DFT results

[r2SCAN meta-GGA] EuPdPt (space group No. 74): volume = 19.4 Å³ per atom
[r2SCAN+U] Ni₂Cr₂O₇ (space group No. 12): volume = 11.4 Å³ per atom
[r2SCAN+rVV10] MnCl₃ (space group No. 166): formation energy = -1.29 eV per atom
[r2SCAN+U] CaLaV₂O₆ (space group No. 2): formation energy = -3.11 eV per atom